Calculated properties

r2SCAN+U gives tetragonal VMg₄O₅ in I4/mmm, #139 an E(lowest collinear) − E(spin spiral) of 0.0 meV per magnetic atom, a portion of the energy cost of twisting the magnetic order offset by frustrated couplings of 10 %, an angle away from parallel or antiparallel alignment for the spiral's nearest rotating spins of 0.00 ° and a spin-spiral rotation angle per unit length of 0 ° per nm.